formula & space group & case & theory & remark & result \\
\hline
ScCuSe₂ & P3m1, no. 156 & - & DFT (PBEsol) & - & arithmetic mean of the Voigt and Reuss shear moduli 31.44 GPa; VRH Young's modulus 83.43 GPa; C11 131.5 GPa; C12 58.70 GPa; C13 53.42 GPa; C33 129.2 GPa \\
SrAu4ZnIn & I-4m2 & neutral O interstitial, 28-atom cell & hybrid DFT (HSE06) & - & electronic density of states near the Fermi level (within about 0.4 eV) 0.255 states/eV per atom \\
Nb₃Cr & Fm-3m, no. 225 & - & hybrid DFT (HSE06) & - & computed energy band gap 0.00 eV \\
TiMoSe4 & C2/m & sheet, 1 layer & rVV10 & - & computed energy band gap 0.00 eV \\
InGa₃P₂As₂ & Amm2, no. 38 & point defect Se_As, 1 in 8 & DFT (r2SCAN) & - & unit cell dimension a 4.057 Å; unit-cell edge length b 7.990 Å; c-axis lattice parameter 11.38 Å; average distance from the dopant site to its 4 nearest neighbors 2.596 Å; change in average atomic volume 0.970 % \\
Ti₂VCN₂ & I4/mmm, no. 139 & - & SevenNet-0 (machine-learned potential) & - & C44 74.42 GPa; Poisson's ratio (Hill) 0.335; longitudinal sound speed in the polycrystalline material 8.878 km s⁻¹; polycrystalline shear wave velocity 4.423 km s⁻¹; Debye temperature from elastic constants 699.0 K \\
Fe₃Al₂ & Fdd2, no. 43 & (010) slab, 12.3 Å film & HISS & doubtful: it includes the strain energy of another functional's geometry & surface energy 1.72 J m-2 \\
Ta₄AlS₈ & I-4m2, no. 119 & - & DFT (r2SCAN) & - & unit cell dimension a 7.054 Å; c-axis lattice parameter 9.976 Å \\
HgZn₂SeTe₂ & Cm, no. 8 & - & optB88-vdW & - & formation energy -0.37 eV/atom \\
Ag₃InGa₃ & P6₃/mmc, no. 194 & (0001) slab, 4.7 Å film & DFT (PBEsol) & - & work function Φ 4.40 eV \\
RuNiSi & Pnma & (100) surface, 8.2 Å film & v2-sregTM & - & work function Φ 4.37 eV \\
Au₄Sn₂Bi₃ & C2/m, no. 12 & (010) slab, 4.2 Å film & DFT (PBEsol) & - & computed energy band gap 0.00 eV \\
NiSe₂ & I4₁/amd, no. 141 & point defect Pt_Ni, 1 in 8 & DFT (PBEsol) & - & electronic density of states near the Fermi level (within about 0.4 eV) 0.479 states/eV per atom \\
Cd3Hg2Se2Te3 & Cm & neutral Cd vacancy (next to 1 Se and 3 Te), 30-atom cell & hybrid DFT (HSE06) & - & computed largest eigenvalue gap in the neighborhood of the Fermi level 0.759 eV; computed energy gap between occupied and unoccupied states 0.000 eV \\
Sb₄AsTe₇ & P-3m1, no. 164 & - & r²SCAN+D3(BJ) & - & formation energy -0.06 eV/atom \\
BaVO3Cl & Pnma & S substituting for Cl, 1 in 8 & hybrid DFT (HSE06) & - & unit cell dimension a 10.57 Å; unit-cell edge length b 5.254 Å; c-axis lattice parameter 7.455 Å; average distance from the dopant site to its 6 nearest neighbors 3.097 Å; change in average atomic volume 0.315 % \\
CaRh₂Al₂ & P4/nmm, no. 129 & (100) slab, 8.5 Å film & DFT (r2SCAN) & - & surface energy 1.51 J m-2 \\
IrRh & Pmmn, no. 59 & neutral point defect V_Ir, 32-atom cell & DFT (r2SCAN) & - & average outward displacement of the defect's nearest neighbors -0.025 Å; max. displacement of host atoms 0.045 Å \\
RuCo2CuAl4 & P4/mmm & neutral Ru vacancy, 32-atom cell & optB88-vdW & - & electronic density of states near the Fermi level (within about 0.4 eV) 0.434 states/eV per atom \\
Au₁₃Ag₃ & Amm2, no. 38 & point defect Cu_Ag (next to 2 Ag and 10 Au), 1 in 6 & MS1 & doubtful & electronic density of states near the Fermi level (within about 0.4 eV) 0.277 states/eV per atom \\
GaAlNP & P3m1 & (11-20) surface, 7.0 Å film & WC & - & conduction band minimum below the vacuum level 4.10 eV \\
Ta₄ZnGaC₂ & P-6m2, no. 187 & point defect Cd_Ga, 1 in 4 & DFT (r2SCAN) & - & unit cell dimension a 3.111 Å; c-axis lattice parameter 13.72 Å; average distance from the dopant site to its 12 nearest neighbors 3.000 Å; change in average atomic volume 1.193 % \\
YScCu₂O₄ & P-3m1, no. 164 & (11-20) slab, 6.7 Å film & optPBE-vdW & - & computed energy band gap 2.02 eV \\
Nb5Pd2 & I4/mmm & (100) surface, 6.6 Å film & DFT (PBEsol) & - & work function Φ 3.92 eV \\